DFT results

crystal; symmetry; system; functional; specific surface energy [J/m2]
YBO2Se; Cmc21; (100) surface, 5.6 Å film; SevenNet-0 (machine-learned potential); 0.3